GeOF2 (Pnna) by r2SCAN + spin-orbit coupling -> valence-band spin-splitting energy 0.00 meV, spin-splitting coefficient αVB 0.00 eV Å, conduction band spin-splitting energy 0.00 meV, spin-splitting parameter α of the conduction band 0.00 eV Å
orthorhombic NH₄CsF₂ (Pnma, No. 62) by r2SCAN -> bulk-to-shear modulus ratio 2.15, longitudinal sound velocity 3.06 km/s, sound velocity vT (shear mode) 1.64 km/s, average elastic wave velocity vm 1.83 km/s, T_Debye 234 K, minimum lattice thermal conductivity 0.65 W m⁻¹ K⁻¹
monoclinic Rb₆Zn₂O₅ (C2/m, No. 12) by HSE06 -> calculated direct band gap 2.90 eV, calculated band gap with SOC 2.79 eV
monoclinic Ca₃CuAu (C2/m, No. 12) by r2SCAN -> real dielectric function ε1(633 nm) -10, dielectric loss factor ε″ at 633 nm wavelength 7.4
monoclinic Li₂PbIrBr₈ (P2/m, No. 10) by r2SCAN+rVV10 -> closest Ir–Br contact distance 2.49 Å, closest Li–Br contact distance 2.72 Å, closest Pb–Br contact distance 2.89 Å
C6H8O2 (C2/m) by HSE06 -> calculated direct band gap 6.91 eV, calculated band gap with SOC 6.88 eV
hexagonal LaZn₂ (P6/mmm, No. 191) by r2SCAN -> imaginary part of the dielectric constant due to interband transitions at 3 eV 5.9, imaginary part of the dielectric constant due to interband transitions at 5 eV 7.7
HfZr4 (Imma) by r2SCAN (remark: metallic, and in good metals electrons carry most of the heat) -> bulk-to-shear modulus ratio 2.15, longitudinal sound velocity 4.50 km/s, sound velocity vT (shear mode) 2.41 km/s, average elastic wave velocity vm 2.69 km/s, T_Debye 282 K, minimum lattice thermal conductivity 0.64 W m⁻¹ K⁻¹
cubic Fr₂KAmCl₆ (Fm3̄m, No. 225) by r2SCAN+rVV10 -> V/N 35.5 Å³ per atom
trigonal Rb₃Bi₂Br₃Cl₆ (P321, No. 150) by r2SCAN+rVV10 -> Vzz(Bi) -5.13 ×10²¹ V/m², η of the EFG at Bi 0.00, magnitude of the Bi quadrupole coupling constant 52.3 MHz, highest nuclear quadrupole resonance frequency of bismuth 8.72 MHz, Vzz(Br) 21.3 ×10²¹ V/m², η of the EFG at Br 0.07
rhombohedral ScFe₆Ge₄ (R3̄m, No. 166) by r2SCAN -> Ge 4p orbital occupancy per atom 3.2, DOS-weighted average of E − EF over occupied Ge 4p states -4.10 eV
orthorhombic ScZrNi₁₀ (Pmmm, No. 47) by r2SCAN -> bare plasma frequency ωpl 3.94 eV, rms electron group velocity at EF 3.30 ×10⁵ m/s, figure of merit ρ0λ 11.9 ×10⁻¹⁶ Ω m², minimum plasma energy ħω_p 3.64 eV, ħω_p (max) 4.28 eV, ρλ product along the best axis 10.0 ×10⁻¹⁶ Ω m²
hexagonal YCo₃Ga₂ (P6̄2m, No. 189) by r2SCAN -> DOS at the Fermi level 0.57 per eV per atom
triclinic C₁₃H₁₂F₃IN₂ (P1̄, No. 2) by r2SCAN+rVV10 -> average Bader volume per C atom 9.8 Å^3, average Bader volume per H atom 6.5 Å^3, average Bader volume per N atom 12.9 Å^3, average Bader volume per I atom 41.6 Å^3, average Bader volume per F atom 15.7 Å^3
Sc4RuPt3 (P4/mmm) by r2SCAN -> average partial charge on scandium by Bader partitioning 1.63 e, average partial charge on ruthenium by Bader partitioning -1.56 e, average partial charge on platinum by Bader partitioning -1.65 e
Mn2FeGaO6 (P1) by r2SCAN+U -> bulk-to-shear modulus ratio 2.63, longitudinal sound velocity 7.28 km/s, sound velocity vT (shear mode) 3.66 km/s, average elastic wave velocity vm 4.10 km/s, T_Debye 564 K, minimum lattice thermal conductivity 1.7 W m⁻¹ K⁻¹
monoclinic Tl₂Gd₃Cu₅S₈ (Cm, No. 8) by r2SCAN -> Cu 3d orbital occupancy per atom 9.7, Cu 3d-band center vs. VBM (occupied states) -2.12 eV, S 3p orbital occupancy per atom 4.8, S 3p-band center vs. VBM (occupied states) -3.48 eV
tetragonal Zr₁₂PdZn₃ (P4/mmm, No. 123) by r2SCAN -> imaginary part of the dielectric constant due to interband transitions at 0.5 eV 101, imaginary part of the dielectric constant due to interband transitions at 0.75 eV 62, imaginary part of the dielectric constant due to interband transitions at 1 eV 49, imaginary part of the dielectric constant due to interband transitions at 1.25 eV 43, imaginary part of the dielectric constant due to interband transitions at 1.5 eV 37, imaginary part of the dielectric constant due to interband transitions at 2 eV 23
monoclinic CoMnO₄ (C2/m, No. 12) by HSE06 -> maximum magnitude of the atomic-sphere moment μ(Mn) 2.68 Bohr magnetons, maximum magnitude of the atomic-sphere moment μ(Co) 1.10 Bohr magnetons
C14 Laves phase NbCo₂ by r2SCAN -> Nb magnetic moment 0.34 Bohr magnetons
orthorhombic Dy₂Ni₂Al (Immm, No. 71) by r2SCAN -> average partial charge on dysprosium by Bader partitioning 1.35 e, average partial charge on nickel by Bader partitioning -1.54 e, average partial charge on aluminum by Bader partitioning 0.38 e
hexagonal Ni₅CuZn₃ (P6̄2m, No. 189) by r2SCAN -> magnetisation μ0M 0.11 T, DOS spin polarization at EF -35 %
orthorhombic Ba₃SnP₃ (Pnma, No. 62), 119Sn Mössbauer effect by r2SCAN+rVV10 -> isomeric shift of Sn referred to CaSnO₃ or SnO₂ 2.07 mm/s, quadrupolar splitting for Sn 0.85 mm/s, Vzz(Sn) -9.98 ×10²¹ V/m², η of the EFG at Sn 0.37
triclinic C₁₄H₁₅BrN₂O (P1̄, No. 2) by r2SCAN -> r2SCAN gap without SOC 3.43 eV